First-principles data

a-InGaZnO4 (low density, 5.53 g/cc), Zn atom (bonded to 4 O; 3.24 Å from the defect) at an O vacancy holding one H (charge -1; as H on metal; the missing O was bonded to 1 Ga and 2 Zn; nearest metals Zn at 1.8 Å, Zn at 2.5 Å, Ga at 2.7 Å, Zn at 3.4 Å and Ga at 3.8 Å)
functional: HSE06 on r2SCAN geometries
remark: such values missed their lab check; a learned potential made the glass; metals trap two of the electrons, and in HSE06 such forms are almost never as stable as charge +1
⁶⁷Zn quadrupole coupling constant (C_Q): 33.1 MHz

amorphous ternary oxide containing indium and zinc in a mole ratio of 1 to 1, Zn atom (neighbours O at 1.96, 1.97 and 2.14 Å; H at 1.63 Å; nearest metal Zn at 2.90 Å; 1.63 Å from the defect) at interstitial H (charge -1; as H on metal; nearest metals Zn at 1.6 Å, Zn at 1.8 Å, In at 2.6 Å, In at 2.8 Å and Zn at 3.2 Å)
functional: r²SCAN
remark: such values missed their lab check; a learned potential made the glass; usually not the lowest form at this charge; includes a lasting rearrangement of the glass
⁶⁷Zn quadrupole coupling constant (C_Q): 22.4 MHz
asymmetry parameter η of the electric field gradient tensor: 0.27

amorphous In-Ga-Zn-O (In:Ga:Zn = 1:1:4), Zn atom (bonded to 4 O; 3.82 Å from the defect) at interstitial H (charge -1; as a hydroxyl; nearest metals Ga at 2.5 Å, Zn at 2.7 Å, In at 2.8 Å, Ga at 3.4 Å and Zn at 3.6 Å)
functional: LAK on r2SCAN geometries
remark: such values missed their lab check; a learned potential made the glass; metals trap two of the electrons, and in HSE06 such forms are almost never as stable as charge +1; includes a lasting rearrangement of the glass; the sign means little, as η is near 1
⁶⁷Zn quadrupole coupling constant (C_Q): 25.7 MHz

amorphous In-Ga-Zn oxide (In:Ga:Zn = 3:1:1), Zn atom (bonded to 3 O; to 4 O without the defect; 2.06 Å from the defect) at an O vacancy (charge 0; the missing O was bonded to 2 In and 2 Zn; nearest metals In at 1.8 Å, Zn at 2.0 Å, Zn at 2.1 Å, In at 2.4 Å and Zn at 3.2 Å)
functional: LAK on r2SCAN geometries
remark: such values missed their lab check; a learned potential made the glass
⁶⁷Zn quadrupole coupling constant (C_Q): 24.3 MHz